{"formula": "Ti4IrCo", "sg": "No. 123", "case": "(110) surface, d_slab = 8.5 Å", "xc": "r2SCAN meta-GGA", "work function φ [eV]": 4.15}